Sc2InAl3N6 (space group No. 156) by GGA-PBEsol (remark: without LO-TO splitting) => highest optical phonon frequency at Γ 739 cm⁻¹
CaAgLaGa (space group No. 216) by PET-OMat-S (machine-learned potential) => bulk modulus K 46 GPa
lanthanum orthoantimonate (LaSbO4) (space group No. 15) by GGA-PBEsol => V/N 14 Å3/atom
MoRu2Ni (space group No. 187) by GGA-PBEsol (remark: without LO-TO splitting) => highest optical phonon frequency at Γ 249 cm⁻¹
BaSn3Te4 (space group No. 221) by HSE06 => calculated VBM–CBM gap 0.6 eV
YGaO3 (space group No. 167), at the lattice parameters of LaGaO3 by r²SCAN => calculated smallest valence-to-conduction band gap at the same k-point 4.112 eV
Ti2MoAu (space group No. 225) by LDA => formation enthalpy -0.3 eV/atom
In5P2Bi3 (space group No. 119) by MGGAC => near-Fermi-level density of states (DOS, window half-width ≈ 0.2 eV) 0.036 states/eV per atom
Mg2Ge2P3N (space group No. 5) by PET-OMAD-S (machine-learned potential) => bulk modulus K 79 GPa
BaCdCO3F2 (space group No. 176), at the lattice parameters of BaZnCO3F2 by HSE06+BSE => n(589 nm) with excitonic effects 1.802
SnSi6C (space group No. 6) by r²SCAN => mean Si NN distance 2.148 angstrom
half-Heusler HfPtGe, +2.4% [001] uniaxial strain by PET-OMAD-S (machine-learned potential) => V/N 19 Å3/atom
Au3As (space group No. 221) by r²SCAN => highest Gamma-point phonon wavenumber of the calculated cell 229.7 cm⁻¹
Li2PbBr4 (space group No. 12) by TM (remark: doubtful: it relaxed to a cell whose proportions differ from the given one's by over 8%) => formation enthalpy -1.4 eV/atom
RbHI2 (space group No. 140) by GGA-PBEsol => C13 5.94 GPa, C33 11.58 GPa, C44 4.14 GPa, Poisson's ratio from the Hill-averaged bulk and shear moduli 0.277, polycrystalline longitudinal sound velocity 2.077 km/s, transverse acoustic velocity v_T in polycrystalline form 1.153 km/s
ordered SrAgP0.5As0.5 (space group No. 187) by r2SCAN0 => calculated VBM–CBM gap 1.6 eV
Sr2SnPbSi (space group No. 6) by GGA-PBEsol (remark: without LO-TO splitting) => highest optical phonon frequency at Γ 282 cm⁻¹
HfNbV4 (space group F-43m) by GGA-PBEsol => near-Fermi-level density of states (DOS, window half-width ≈ 0.2 eV) 1.773 states/eV per atom, Voigt–Reuss–Hill shear modulus 16.30 GPa, VRH-averaged elastic modulus E 47.44 GPa, C11 197.1 GPa, C12 167.8 GPa, C44 17.48 GPa
K3TaSeTe3 (space group No. 160), +2.4% [1-100] uniaxial strain by HSE06 => calculated smallest valence-to-conduction band gap at the same k-point 2.043 eV, energy difference ΔE with respect to the unstrained lattice -0.250 meV per atom, applied uniaxial stress (σ > 0 for tension) -0.042 GPa
ScZnGaAl (space group No. 47) by HSE06 => calculated VBM–CBM gap 0.0 eV
In2PdNi (space group P4/mmm) by r²SCAN (remark: without LO-TO splitting) => highest optical phonon frequency at Γ 190 cm⁻¹
PtCd2In (space group P4/mmm) by LDA => near-Fermi-level density of states (DOS, window half-width ≈ 0.2 eV) 0.311 states/eV per atom, Fermi-surface average of v_F 10.61 10⁵ m/s
In2TeSe (space group Cm), +1% uniaxial strain along [010] by rVV10 (remark: doubtful: it relaxed to a cell whose proportions differ from the given one's by over 8%) => calculated VBM–CBM gap 0.3 eV
SrPbAs (space group Cmcm) by PET-OMat-S (machine-learned potential) => formation enthalpy -0.6 eV/atom